Formula, Space group, Case, expt., Functional, Remark, Result
Ti2Pt, Fd-3m, (210) surface, -, r2SCAN meta-GGA, -, surface energy 2.28 J/m²
CdAs2, I4122, carriers: holes, -, "PBEsol, with HSE06's band energies", -, "weighted hole mobility, the mobility times the density-of-states mass to the power 3/2 54 cm²/(V s); momentum relaxation time of holes 32 fs; size of the Seebeck coefficient with 10¹⁸ holes per cm³, by that model 460 μV/K; holes' density-of-states mass on HSE06's bands 0.70 mₑ"
calcium bismuth scandium oxide (Ca2BiScO6), "P2_1/c, No. 14", -, -, HSE06 hybrid DFT, -, calculated least direct gap 4.10 eV; density 5.59 g/cm³; energy above competing phases -20 meV/atom
hafnium ruthenium silicide (HfRuSi), "P-62m, No. 189", -, -, r2SCAN meta-GGA, -, net magnetic moment 0.00 μB per atom
NaCaBeSi2O6F, P212121, -, -, HSE06 hybrid DFT, -, calculated least direct gap 7.40 eV
Sc2AsS, "I4_1/amd, No. 141", spin-orbit: if heavy, -, r2SCAN meta-GGA, -, "phonon-limited resistivity at 300 K along the best direction 18.65 μΩ cm; ratio of the highest to the lowest resistivity by direction 1.05; phonon-limited resistivity at 77 K by Ziman's formula in r2SCAN, with any correction for spin-orbit coupling 2.07 μΩ cm; rise of the phonon-limited resistivity with temperature at 300 K in r2SCAN, with any correction for spin-orbit coupling 0.383 % per K; Drude lifetime of the electrons at 300 K in r2SCAN, with any correction for spin-orbit coupling 11.1 fs; plasma energy in r2SCAN, with any correction for spin-orbit coupling 4.83 eV"
claudetite II (As2O3), P21/c, -, "density 4020 kg/m³ (monoclinic (claudetite II)), cohesive energy 4.1007 eV per atom (claudetite, 0 K)", r²SCAN+rVV10, -, density 4.11 g/cm³; energy above competing phases 7 meV/atom; cohesive energy 4.23 eV/atom
Sc2AsSe, "P6_3/mmc, No. 194", -, -, "r²SCAN, for the best-conducting or the mean polarisation", above a zero of ε1 at 1.27 eV that is too damped to count, energy of the lowest plasmon for the best-conducting or the mean polarisation 10.45 eV
CuBe2GaSe4, I-42m, -, -, r²SCAN+rVV10, -, bulk modulus 78 GPa
zirconium copper silicide (ZrCu4Si2), "P4_2/mnm, No. 136", -, -, revTPSS, -, net magnetic moment 0.00 μB per atom
G-phase Sc6Ni16Ge7, -, (110) surface plane, -, r2SCAN meta-GGA, -, surface energy 1.76 J/m²
Rh, Fm-3m, -, "density 12.44 g/cm³ (at STP), cohesive energy 5.76 eV per atom (sublimation enthalpy)", r²SCAN+rVV10, -, density 12.58 g/cm³; energy above competing phases 2 meV/atom; cohesive energy 5.82 eV/atom; states at Fermi level 1.22 per eV per atom
cadmium zinc selenide (Cd2ZnSe3), "Imm2, No. 44", -, -, r2SCAN meta-GGA, -, volume 26.6 Å³ per atom
2H-tungsten(IV) telluride, "P6_3/mmc, No. 194", -, -, Boltzmann equation in r²SCAN+rVV10, -, "share of the lattice thermal conductivity that is tunnelling between modes at 300 K by the Boltzmann equation in r2SCAN 0.15 %; ratio of the lattice thermal conductivity in r2SCAN with dispersion forces at 300 K in the best direction to that in the worst 11.2; lattice thermal conductivity in its worst direction at 300 K by the Boltzmann equation in r2SCAN 2.33 W/(m K); mean width of the phonons, as a share of their frequency, in r2SCAN with dispersion forces at 300 K 0.3 %; mean lattice thermal conductivity at 300 K by the Boltzmann equation in r2SCAN 18.15 W/(m K)"
Li8CeO6, R-3, "wavelength: 210, thickness: 2000, diameter: 80, bias: 5, gap: HSE06, bands: semilocal", -, "a photodiode's simulation (drift-diffusion, with HSE06's gap and AMSET on r²SCAN's bands)", -, photodiode bandwidth 0.33 GHz; quantum efficiency at 210 nm 100 %; bandwidth-efficiency product 0.33 GHz; saturation current density 27.5 A/cm²
MgSc2O4, Fd-3m, -, -, r2SCAN meta-GGA, -, volume 11.9 Å³ per atom